{"compound": "In3AlSb3As", "space_group": "Pmm2", "method": "rev-vdW-DF2", "remark": "doubtful: it includes the strain energy of another functional's geometry", "formation energy [eV/atom]": -0.13}
{"compound": "As₂SSb₂SeTe₄", "space_group": "No. 10", "method": "rVV10", "formation energy [eV/atom]": -0.12}